Computed values

Calculations on an In atom (with a share of the trapped electrons; neighbours O at 2.11, 2.13, 2.14, 2.22 and 2.39 Å; nearest metal In at 2.99 Å; 2.27 Å from the defect) at an O vacancy (charge 0; the missing O was bonded to 3 In and 1 Zn; nearest metals In at 1.9 Å, In at 2.2 Å, Zn at 2.3 Å, In at 2.3 Å and Zn at 3.2 Å) in amorphous In-Ga-Zn oxide (In:Ga:Zn = 4:2:3) with r2SCAN (remark: a learned potential made the glass; it may ionize in a larger cell) yield a gain of s electrons in the atom's sphere (relative to the same atom without the defect) of 0.06.
With r2SCAN, we obtain for a Zn atom (with a share of the trapped electrons; neighbours O at 2.00, 2.00 and 2.04 Å; nearest metal Zn at 2.56 Å; 1.87 Å from the defect) at an O vacancy (charge 0; the missing O was bonded to 4 Zn; nearest metals Zn at 1.7 Å, Zn at 1.9 Å, Zn at 2.1 Å, Zn at 2.8 Å and Zn at 2.9 Å) in amorphous In-Zn oxide (In:Zn = 1:5) (remark: a learned potential made the glass; it may ionize in a larger cell) a gain of s electrons in the atom's sphere (relative to the same atom without the defect) of 0.06.
With r2SCAN, we obtain for a Zn atom (with a share of the trapped electrons; neighbours O at 2.05, 2.16, 2.17 and 2.24 Å; nearest metal Ga at 2.58 Å; 1.93 Å from the defect) at an O vacancy (charge 0; the missing O was bonded to 2 Ga and 1 Zn; nearest metals Ga at 1.3 Å, Zn at 1.9 Å, Ga at 2.5 Å, Ga at 3.1 Å and Zn at 3.4 Å) in a-InGaZnO₄ (remark: a learned potential made the glass) a gain of s electrons in the atom's sphere (relative to the same atom without the defect) of 0.08.
With r2SCAN, we obtain for a Zn atom (with a share of the trapped electrons; neighbours O at 1.98, 2.03 and 2.03 Å; nearest metal Zn at 2.52 Å; 1.76 Å from the defect) at an O vacancy (charge 0; the missing O was bonded to 4 Zn; nearest metals Zn at 1.5 Å, Zn at 1.8 Å, Zn at 1.9 Å, Zn at 3.2 Å and Zn at 3.3 Å) in In-Ga-Zn oxide (amorphous, 1:1:4 metal atomic ratio) (remark: a learned potential made the glass) a gain of s electrons in the atom's sphere (relative to the same atom without the defect) of 0.05.
Calculations on a Ga atom (with a share of the trapped electrons; neighbours O at 1.84, 1.87 and 1.89 Å; nearest metal In at 2.83 Å; 1.77 Å from the defect) at an O vacancy (charge 0; the missing O was bonded to 2 In and 2 Ga; nearest metals Ga at 1.8 Å, In at 1.9 Å, Ga at 2.2 Å, In at 2.7 Å and Ga at 3.3 Å) in non-crystalline In-Ga oxide of metal composition In:Ga = 3:1 with r2SCAN (remark: a learned potential made the glass; it may ionize in a larger cell) yield a gain of s electrons in the atom's sphere (relative to the same atom without the defect) of 0.07.
With r2SCAN, we obtain for a Ga atom (with a share of the trapped electrons; neighbours O at 1.85, 1.85, 1.89 and 1.91 Å; nearest metal In at 2.95 Å; 2.2 Å from the defect) at an O vacancy (charge 0; the missing O was bonded to 3 In and 1 Ga; nearest metals In at 2.1 Å, In at 2.1 Å, Ga at 2.2 Å, In at 2.4 Å and In at 2.6 Å) in In-Ga-Zn oxide (amorphous, 3:1:1 metal atomic ratio) (remark: a learned potential made the glass; it may ionize in a larger cell) a gain of s electrons in the atom's sphere (relative to the same atom without the defect) of 0.04.
With r2SCAN, we obtain for a Ga atom (with a share of the trapped electrons; neighbours O at 1.85, 1.91 and 1.99 Å; nearest metal Ga at 2.42 Å; 1.72 Å from the defect) at an O vacancy (charge 0; the missing O was bonded to 2 Ga and 2 Zn; nearest metals Ga at 1.6 Å, Ga at 1.7 Å, Zn at 2.6 Å, Zn at 2.8 Å and Zn at 3.3 Å) in non-crystalline Ga-Zn oxide of metal composition Ga:Zn = 1:2 (remark: a learned potential made the glass; includes a lasting rearrangement of the glass) a gain of s electrons in the atom's sphere (relative to the same atom without the defect) of 0.12.
With r2SCAN, we obtain for a Zn atom (with a share of the trapped electrons; neighbours O at 1.96, 2.01 and 2.07 Å; nearest metal In at 2.59 Å; 3.77 Å from the defect) at an O vacancy holding one H (charge -1; as H on metal; the missing O was bonded to 2 In and 2 Zn; nearest metals Zn at 1.9 Å, In at 1.9 Å, Zn at 2.3 Å, In at 2.6 Å and Zn at 3.7 Å) in amorphous In-Ga-Zn oxide (In:Ga:Zn = 2:1:3) (remark: a learned potential made the glass; it may ionize in a larger cell; metals trap two of the electrons, and in HSE06 such forms are almost never as stable as charge +1) a gain of s electrons in the atom's sphere (relative to the same atom without the defect) of 0.07.
Calculations on an In atom (with a share of the trapped electrons; neighbours O at 2.17, 2.30, 2.33, 2.36 and 2.43 Å; nearest metal Ga at 2.76 Å; 2.96 Å from the defect) at interstitial H (charge -1; as a hydroxyl; nearest metals Zn at 2.5 Å, Ga at 2.8 Å, In at 2.8 Å, In at 3.0 Å and In at 3.0 Å) in In-Ga-Zn oxide (amorphous, 2:1:1 metal atomic ratio) with r2SCAN (remark: a learned potential made the glass; it may ionize in a larger cell; metals trap two of the electrons, and in HSE06 such forms are almost never as stable as charge +1) yield a gain of s electrons in the atom's sphere (relative to the same atom without the defect) of 0.08.
With r2SCAN, we obtain for an In atom (with a share of the trapped electrons; neighbours O at 2.14, 2.16, 2.21 and 2.36 Å; nearest metal In at 2.69 Å; 2.25 Å from the defect) at an O vacancy holding one H (charge -1; as H on metal; the missing O was bonded to 3 In; nearest metals In at 2.1 Å, In at 2.2 Å, In at 2.3 Å, In at 2.6 Å and In at 3.6 Å) in In-Ga-Zn oxide (amorphous, 10:1:1 metal atomic ratio) (remark: a learned potential made the glass; it may ionize in a larger cell; metals trap two of the electrons, and in HSE06 such forms are almost never as stable as charge +1) a gain of s electrons in the atom's sphere (relative to the same atom without the defect) of 0.17.
Calculations on a Ga atom (with a share of the trapped electrons; neighbours O at 1.89, 1.94, 1.95 and 2.07 Å; nearest metal In at 2.75 Å; 1.75 Å from the defect) at an O vacancy (charge 0; the missing O was bonded to 1 In and 2 Ga; nearest metals In at 1.6 Å, Ga at 1.7 Å, Ga at 2.1 Å, Ga at 3.5 Å and Ga at 3.7 Å) in amorphous In-Ga-Zn oxide (In:Ga:Zn = 1:2:1) with r2SCAN (remark: a learned potential made the glass) yield a gain of s electrons in the atom's sphere (relative to the same atom without the defect) of 0.06.
With r2SCAN, we obtain for a Ga atom (with a share of the trapped electrons; neighbours O at 1.91, 1.98, 1.98 and 2.03 Å; nearest metal In at 2.83 Å; 3.22 Å from the defect) at interstitial H (charge -1; as a hydroxyl; nearest metals Ga at 2.5 Å, Ga at 2.6 Å, Ga at 2.6 Å, In at 2.9 Å and In at 2.9 Å) in In-Ga-Zn oxide (amorphous, 2:3:1 metal atomic ratio) (remark: a learned potential made the glass; it may ionize in a larger cell; metals trap two of the electrons, and in HSE06 such forms are almost never as stable as charge +1) a gain of s electrons in the atom's sphere (relative to the same atom without the defect) of 0.08.
With r2SCAN, we obtain for an In atom (with a share of the trapped electrons; neighbours O at 2.14, 2.18 and 2.28 Å; nearest metal Zn at 2.88 Å; 1.65 Å from the defect) at an O vacancy (charge 0; the missing O was bonded to 1 In and 3 Zn; nearest metals In at 1.7 Å, Zn at 2.0 Å, Zn at 2.3 Å, Zn at 2.5 Å and Zn at 3.4 Å) in In-Ga-Zn oxide (amorphous, 3:1:2 metal atomic ratio) (remark: a learned potential made the glass; it may ionize in a larger cell) a gain of s electrons in the atom's sphere (relative to the same atom without the defect) of 0.19.
Calculations on an In atom (with a share of the trapped electrons; neighbours O at 2.07, 2.18, 2.26 and 2.29 Å; nearest metal Ga at 2.70 Å; 1.71 Å from the defect) at an O vacancy (charge 0; the missing O was bonded to 2 In and 1 Ga; nearest metals Ga at 1.6 Å, In at 1.7 Å, In at 2.2 Å, Zn at 2.7 Å and Ga at 2.7 Å) in In-Ga-Zn oxide (amorphous, 1:3:2 metal atomic ratio) with r2SCAN (remark: a learned potential made the glass) yield a gain of s electrons in the atom's sphere (relative to the same atom without the defect) of 0.08.
With r2SCAN, we obtain for an In atom (with a share of the trapped electrons; neighbours O at 2.14, 2.15 and 2.26 Å; nearest metal Zn at 2.53 Å; 2.33 Å from the defect) at an O vacancy holding one H (charge -1; as H on metal; the missing O was bonded to 1 In, 1 Ga and 2 Zn; nearest metals Zn at 2.1 Å, In at 2.3 Å, Zn at 2.3 Å, Ga at 2.5 Å and Ga at 3.4 Å) in amorphous In-Ga-Zn oxide (In:Ga:Zn = 1:1:2) (remark: a learned potential made the glass; metals trap two of the electrons, and in HSE06 such forms are almost never as stable as charge +1; includes a lasting rearrangement of the glass) a gain of s electrons in the atom's sphere (relative to the same atom without the defect) of 0.21.
With r2SCAN, we obtain for an In atom (with a share of the trapped electrons; neighbours O at 2.11, 2.20, 2.21 and 2.22 Å; nearest metal In at 3.11 Å; 1.69 Å from the defect) at an O vacancy (charge 0; the missing O was bonded to 3 In; nearest metals In at 1.7 Å, In at 2.0 Å, In at 2.6 Å, In at 3.8 Å and In at 3.8 Å) in amorphous In2O3 (remark: a learned potential made the glass; it may ionize in a larger cell) a gain of s electrons in the atom's sphere (relative to the same atom without the defect) of 0.10.